We ran r²SCAN ΔSCF on the Zr-C pair (ZrAl–CAl) in corundum (aluminum(III) oxide) (charge +2, atom: O with 1 C at 1.30 Å and 1 Al at 2.01 Å, 1.3 Å from the defect) (remark: such values missed their lab check) and found that its core-level O 1s binding-energy shift (relative to the perfect crystal) is 3.15 eV, its initial-state part of the O 1s shift (relative to the perfect crystal) is 3.25 eV and its final-state (screening) part of the O 1s shift (relative to the perfect crystal) is -0.10 eV.
When the dissociation of adsorbed Al(CH$_{3}$CH(CH$_{2}$)CH$_{3}$)F into adsorbed AlF and CH$_{3}$CH(CH$_{2}$)CH$_{3}$ on Al-terminated NiAl(100) is calculated with RPBE//rev-vdW-DF2 (remark: the saddle has no imaginary mode on a rigid slab; the barrier may be too low, as DFT didn't follow the whole path), the activation barrier from the adsorbed reactant is 0.57 eV.
We ran DFT (r2SCAN) on P substituting for Ru at the coincidence interface of RuAl(110) with N-terminated TiN(111) (substituting on the most compressed Ru site, one solute atom per 1.64 nm², matched at 13:21 surface cells, rotated by 11.3°, TiN strained by 1.7% and -1.2%) (remark: not checked against measurements; an idealized interface, with no sites tried inside the TiN) and found that its segregation energy from a substitutional site in bulk RuAl (negative if bound) is -0.56 eV.
We ran hybrid DFT (HSE06) on a Mo dopant on a Zn site (MoZn) in MgZn$_{3}$Se$_{4}$ (space group P-43m) (an ordered alloy) and found that its zero phonon line (hole capture at charge 0) is 1.60 eV, its relaxation energy (hole capture at charge 0) is 0.38 eV, its mean phonon energy (hole capture at charge 0) is 25 meV, its lower bound on the Huang Rhys factor (hole capture at charge 0) is 15.2, its classical barrier to nonradiative capture (hole capture at charge 0) is 0.97 eV and its emission peak if radiative (hole capture at charge 0) is 1.22 eV.
When the reaction (O)2GaMe* + H2O → (O)2Ga(OH)* + CH4 (co-reactant's ligand exchange; following O-H* + GaMe3 → O-GaMe2* + CH4 and then O-H* + O-GaMe2* → (O)2GaMe* + CH4; the grafted Ga is bonded to two O of the surface) on amorphous SiO$_{2}$ surface with 4.1 OH groups per square nanometer (1.45 nm² cell) is calculated with HSE06-D3(BJ)//r²SCAN+rVV10 with a CCSD(T) cluster correction (remark: not checked against measurements; one patch of a glass that a learned potential made), the adsorption energy before reaction (negative if bound) is -1.03 eV, the reaction energy (from the separated reactants to the separated products) is -0.60 eV, the reaction energy (from the separated reactants to the adsorbed products, before desorption) is -0.76 eV and the desorption energy of the gaseous product is 0.15 eV.
We ran hybrid DFT (HSE06) on a Si dangling bond (backed by three Si) with added OH near the interface of Al2O3 on Si(001) (0.6 Å into the Si from interface 2, the lower (001) face of Si against Al2O3) (remark: one site in one model; the site was built around H, so may be tight; a lower structure may be missing; its depth differs with its charge; not checked against measurements) and found that its binding energy (positive if bound) relative to a free OH radical (charge 0 before and after) is 4.82 eV, its binding energy (positive if bound) relative to a free OH radical (Fermi level at the VBM of Si) is 4.80 eV, its binding energy (positive if bound) relative to a free OH radical (Fermi level at mid-gap of Si) is 4.82 eV and its binding energy (positive if bound) relative to a free OH radical (Fermi level at the CBM of Si) is 4.46 eV.
We ran RPBE//rev-vdW-DF2 on the reaction ScSi(s) + SiHCl3(g) → ScCl3(s) + 2 Si(s) + 1/2 H2(g) (remark: not checked against measurements) and found that its electronic reaction energy is -1.80 eV, its reaction free energy with each gas at 1 bar (200 °C) is -1.21 eV, its reaction free energy with each gas at 1 bar (300 °C) is -1.09 eV and its reaction free energy with each gas at 1 bar (400 °C) is -0.98 eV.
We ran rev-vdW-DF2 on the band of the symmetric N-C stretch of CH3 bonded to N (the higher in wavenumber of 2 such; 3 modes per cell) at the reacting site after the step Hf(NMe2)4 → Hf(NMe2)3* + NMe2* on bare (10-10) facet of AlN (0.9 nm² cell) (remark: the product may have lower forms) and found that its mean length of the stretching bonds is 1.462 Å.
When the H-Zr pair (H$_{i}$–Zr$_{La}$) in hexagonal lanthanum sesquioxide (space group P-3m1) (charge 0, C1 but nearly Cs symmetry, local vibrational mode: the highest of 5) is calculated with DFT (r2SCAN) (remark: the structure may be metastable in r2SCAN), the isotope shift of the harmonic wavenumber (D in place of the defect's H) is -299.2 cm-1 and the harmonic H/D wavenumber ratio (D in place of the defect's H) is 1.387.
When an O atom (bonded to 2 Ga and 1 Zn; 3.20 Å from the defect) at an O vacancy with one H 2.1 Å away (charge -1; as H on metal; the missing O was bonded to 1 Ga and 2 Zn; the metals nearest to the vacant site are Zn at 1.4 Å, Ga at 1.6 Å, Zn at 2.8 Å, Zn at 3.4 Å and Zn at 3.6 Å) in InGaZnO$_{4}$ (amorphous) is calculated with DFT (r2SCAN) (remark: not checked against measurements; a learned potential made the glass; metals trap two of the electrons, and in HSE06 such forms are almost never as stable as charge +1; without the cell's charged background, about 0.2 eV higher per unit of positive charge; with the core hole its sign may differ), the initial-state O 1s binding-energy shift (relative to its element's mean in the defect-free film) is 0.16 eV and the initial-state O 1s binding-energy shift (relative to the same atom without the defect) is 0.07 eV.
We ran optB88-vdW//rev-vdW-DF2 on the reaction Ru(CH2CHCH2)2(cod)* → Ru(CH2CHCH2)(CH2CCH2)(cod)* + H* on Ru(0001) precovered with 7.5 O per nm² (1.59 nm² cell, cod: 1,5-cyclooctadiene) (remark: the same calculation in rev-vdW-DF2 missed its lab check on clean surfaces' barriers) and found that its activation barrier from the adsorbed reactant is 1.12 eV.
We ran RPBE//rev-vdW-DF2 on the Langmuir–Hinshelwood step SiH$_{4}$* + Cl* → SiH$_{3}$* + HCl* on Cl-precovered (9.2 Cl per nm²), Si-terminated TaSi$_{2}$(10-12) (1.53 nm² cell) (remark: the surface itself rearranges; the layer rearranges into a higher form than its reference, and a lower one may exist; the layer has a lower arrangement that the search missed; the barrier may be too high, as the path starts above the reactants' lowest state; may include a further rebuilding of the surface; the layer is metastable; only an estimate, as no saddle converged) and found that its reverse activation barrier from the separately adsorbed products is 3.04 eV.
When an As vacancy with added H near the interface of Al2O3 on As-terminated GaAs(001) (0.7 Å into the GaAs from interface 1, the upper As-terminated (001) face of GaAs against Al2O3) is calculated with TASK (remark: one site in one model; one charge is only metastable; its depth differs with its charge; the same calculation in HSE06 missed its lab check), the transition level above valence band of GaAs (+2/0) is -0.58 eV and the transition level above valence band of GaAs (+1/0) is -1.47 eV.
We ran RPBE on Ge diffusion along the Σ5(310)[001] STGB in fcc Rh (remark: the same calculation in r2SCAN missed its lab check) and found that its migration barrier of the pair of substitutional Ge and a vacancy on Rh sites (along [001]) is 0.90 eV and its migration barrier of the pair of substitutional Ge and a vacancy on Rh sites (along [1-30]) is 0.94 eV.
When Si$_{3}$H$_{8}$* → SiH$_{3}$SiHSiH$_{3}$* + H* on F-precovered, Si-terminated NbSi$_{2}$(10-12) (16.3 F/nm²) (1.53 nm² cell) is calculated with harmonic transition-state theory on rev-vdW-DF2 (remark: this method missed its lab check on clean surfaces' barriers; the surface itself rearranges; the layer rearranges into a lower form than its reference; it may split as it lands; the layer has a lower arrangement that the search missed; counts from the reactant's rearranged layer; may include a further rebuilding of the surface), the log10 of the forward rate constant in s⁻¹ (200 °C) is 2.0, the log10 of the forward rate constant in s⁻¹ (300 °C) is 3.8 and the log10 of the forward rate constant in s⁻¹ (400 °C) is 5.1.
We ran r²SCAN+rVV10//rev-vdW-DF2 on COOH adsorbed on N(CH$_{3}$)$_{2}$-precovered Mo(110) with 4.5 N(CH$_{3}$)$_{2}$ per nm² (1.12 nm² cell) (remark: the same calculation in rev-vdW-DF2 missed its lab check on clean surfaces; the layer rearranges into a higher form than its reference, and a lower one may exist) and found that its formation energy (against H2O(g), CH4(g) and H2(g)) is 1.08 eV and its change in adsorption energy from the clean surface (positive if weaker) is 0.48 eV.
We ran ωB97X-D3(BJ) on the transition state of the gas-phase abstraction Sc(acac)3 + H → Sc(CH3C(O)CHC(CH2)O)(acac)2 + H2 (doublet path; acac: acetylacetonate) and found that its C-H distance (breaking bond) is 1.32 Å, its C-H Mayer bond order (breaking bond) is 0.51, its H-H distance (forming bond) is 0.96 Å and its H-H Mayer bond order (forming bond) is 0.48.
We ran r²SCAN+rVV10 on the etch step (*Ge)GeCl3 + HF(g) → *GeH + GeCl3F(g) (HF breaking the last Ge-Ge back bond; once the site has reacted with 2 Cl2) on Ge(100)-(2×1):Cl with one Cl per dimer atom (1.28 nm² cell) (remark: includes the strain of a crowded layer; its k-points omit Γ, so the gap may be too wide; may include the relief of strain in an etched pit) and found that its theoretical gap of the thin slab with its surface states (after the step, with any gaseous product gone) is 1.44 eV.
We ran HSE06 on r²SCAN geometries on an O atom (bonded to 2 Ga and 1 Zn; 2.75 Å from the defect) at an O vacancy holding one H (charge -1; as H on metal; the missing O was bonded to 1 Ga and 3 Zn; nearest metals Zn at 1.8 Å, Zn at 1.9 Å, Zn at 1.9 Å, Ga at 2.3 Å and Zn at 3.2 Å) in amorphous ternary oxide containing gallium and zinc in a mole ratio of 1 to 2 (remark: such values missed their lab check; a learned potential made the glass; metals trap two of the electrons, and in HSE06 such forms are almost never as stable as charge +1) and found that its quadrupole coupling C_Q of ¹⁷O is 5.57 MHz.
We ran ωB97M-V/SMD//B3LYP-D4 on H$_{3}$O⁺-assisted Si–O bond scission by HF in the aluminum silicate cluster SiF$_{3}$-OAl(OH)$_{2}$(H$_{2}$O) in water (3 further explicit waters, etchant at 1 mol/L, its parts already together, associative path) (remark: this method missed its lab check; includes the metal's uptake of water; the metal may hold too few waters; forms with a further bridge, which can be much lower, were left out) and found that its Gibbs energy of the third intermediate relative to the separated reactants (adduct, 25 °C) is -72.3 kJ/mol, its Gibbs energy of the fourth transition state relative to the separated reactants (2 H transfers, 25 °C) is -64.6 kJ/mol, its Gibbs energy of the fourth intermediate relative to the separated reactants (adduct, 25 °C) is -82.4 kJ/mol, its Gibbs energy of the fifth transition state relative to the separated reactants (Si-O breaks, 25 °C) is -35.8 kJ/mol and its Gibbs energy of the product complex relative to the separated reactants (25 °C) is -54.8 kJ/mol.
When an O atom (bonded to 3 Al at 1.80 to 1.90 Å; 2.9 Å from the defect's centre; 4.5 Å into the amorphous Al2O3 from the interface) at an O vacancy (charge 0; 1.9 Å into the amorphous Al2O3 from the interface) in a stack of amorphous Al2O3 on β-Ga2O3(-201) is calculated with hybrid DFT (HSE06) (remark: one small model of the interface; the glass has partly ordered), the intrinsic-atomic-orbital (IAO) charge of O (ground state) is -0.91 e.
We ran LAK with a full core hole on r²SCAN geometries on an O atom (neighbours Ga at 1.95 Å (which has 4 O), Zn at 1.95 Å (4 O), Zn at 1.96 Å (4 O), Zn at 2.02 Å (4 O)) in amorphous ternary oxide containing gallium and zinc in a mole ratio of 1 to 5 (defect-free, quenched sample 3, 1 eV broadening, energy scale calibrated to ZnO's measured peak) (remark: not checked against measurements; a learned potential made the glass) and found that its peak cross-section of the O K-edge absorption (1st of 3 peaks) is 1.04 Mb, its peak cross-section of the O K-edge absorption (2nd of 3 peaks) is 0.99 Mb and its peak cross-section of the O K-edge absorption (3rd of 3 peaks) is 0.40 Mb.
We ran PBEsol ΔSCF on r²SCAN+rVV10 geometries on an O atom (bonded to H and C, and to Hf of the surface; donating 2 H bonds to O) of intact adsorbed 2,2,6,6-tetramethyl-3,5-heptanedione (enol) on (-111)-oriented monoclinic HfO$_{2}$ after surface hydroxylation (2.3 × 10¹⁴ terminal and 2.3 × 10¹⁴ bridging OH groups/cm²) (coverage 0.57 per nm²) (remark: its lab check passed, but had no case like this; at best metastable, as a reacted form is lower) and found that its core-level O 1s binding energy (from the vacuum level of the adsorbate-free surface, calibrated to one measured line) is 538.86 eV and its core-level O 1s binding-energy shift (relative to the substrate's own line) is 3.51 eV.
When thermal ALD of Ti5Si3 on Si/Ti-terminated Ti5Si3(0001) from TiCpCl3, then SiH3N(CH3)2 (doses: 10 Pa for 2 s then 100 Pa for 10 s, with 5 s purges) is calculated with a mean-field microkinetic model on rev-vdW-DF2 (worse than guessing on published processes) (remark: this model missed its lab check; the model has no sink for the precursor's carbon, so any that stays limits growth; no growth of Ti5Si3; that may be false, as this functional puts deposition too far uphill), the net Si growth per cycle (100 °C) is 0.00 atoms/nm² and the net Ti growth per cycle (100 °C) is 0.00 atoms/nm².